Crystal & Space group & Case & Method & Result \\
\hline
Ga2AlB2N5 & R3m & at 6 GPa & sX-LDA & computed smallest direct gap 4.399 eV \\
tetragonal K2CdGeTe4 & I-42m, No. 121 & - & GW (G₀W₀@PBEsol) & computed smallest direct gap 1.671 eV \\
monoclinic In2HfSiO7 & Cm, No. 8 & - & WC & computed smallest direct gap 2.767 eV \\
tetragonal bismuth oxyselenide & I4/mmm, No. 139 & uniaxially strained by -1.5% along [100] & PBEsol+D3(BJ) & computed smallest direct gap 1.323 eV \\
orthorhombic Cd4SeTeS2 & Amm2, No. 38 & (100)-plane biaxial strain: +1.6%, cell clamped out of plane & HSE06@PBE & computed smallest direct gap 0.928 eV \\
orthorhombic perovskite yttrium scandate & - & - & DD-PBE0 & computed smallest direct gap 6.618 eV; median energy of the optical transitions 10.60 eV \\
ZnGa2S2TeSe & P1 & +1.6% uniaxial strain along [001] & RS-DDH & computed smallest direct gap 2.420 eV; median energy of the optical transitions 5.995 eV \\
Sr2AgAuO4 & C2/m & - & HSE06 & computed smallest direct gap 3.058 eV \\